DFT results

HSEsol run on CaLaNi4Ge2 (P-6m2), (11-20) surface, film 4.1 angstroms in thickness (remark: doubtful: it includes the strain energy of another functional's geometry) finished: surface energy = 1.46 J/m²
r²SCAN run on Th2NSbO (I-4m2), (100) surface, film 10.0 angstroms in thickness (remark: doubtful: it includes the strain energy of another functional's geometry) finished: surface energy = 1.53 J/m²